Calculated properties

diamond (carbon), mercury on a lattice site, charge +1, spin 3/2, about Td symmetry, nucleus: C with 4 C at 1.52 to 1.54 Å, 3.66 Å from the atom with the most spin, mean of 12 alike by PBEsol on HSE06 geometries -> isotropic ¹³C hyperfine coupling a 2.07 MHz, axial ¹³C hyperfine coupling b (A∥ = a + 2b) 0.60 MHz, net spin on the atom (in its Voronoi cell) 0.011 electrons
4H-carborundum, silicon vacancy next to a substitutional sulfur impurity at the carbon site, 4H polytype, charge -1, spin 1/2, on the hexagonal site of C and the quasi-cubic site of Si, about C1 symmetry, nucleus: C with 3 Si at 1.79 Å, 3.41 Å from the atom with the most spin by PBEsol on HSE06 geometries -> isotropic ¹³C hyperfine coupling a 15.5 MHz, axial ¹³C hyperfine coupling b (A∥ = a + 2b) 9.15 MHz, net spin on the atom (in its Voronoi cell) 0.103 electrons